DFT results

| compound | symmetry | system | method | remark | nearest-neighbour distance dNN of Fe (neighbour: O), charge +6 [Å] | nearest-neighbour distance dNN of Fe (neighbour: O), charge +4 [Å] |
|---|---|---|---|---|---|---|
| ceria (cerium dioxide) | Fm-3m, cubic | Fe in an interstitial position | r²SCAN | this charge state isn't settled | 1.81 | 1.85 |